With mTASK, we obtain for LaHI2 (R3m) an electron effective mass m* of 2.32 mₑ.